Simulation summary

PBEsol+D3(BJ) gives a SrCaGe(100) slab (P4/nmm) (t_film = 17.1 Å) an electron affinity (EA) of 2.73 eV.

HISS gives a sheet of SrI2 (strontium iodide) (R-3m) (2 ML) an electron affinity (EA) of 2.34 eV.

HISS gives the (100) surface of Ba2CoB2O6 (C2/m) (12.5 Å film) (remark: not the ground state) an electron affinity (EA) of 0.59 eV.

LDA predicts that a sheet of HfSSe has an electron affinity (EA) of 5.38 eV.